H-free amorphous silicon oxycarbide with 9 at.% C (Si₄₂C₁₀O₆₄ model), one Ne atom, min.-energy site, 1 cell, d(center–nearest atom) = 2.92 Å in pristine glass, min. contact d(Ne···O) = 2.92 Å by r²SCAN+rVV10 (remark: not checked against measurements; the glass is a bond-switching model) -> E(host + dissolved gas) − E(host) − E(free gas) -0.14 eV, zero-point correction to the dissolution energy 0.01 eV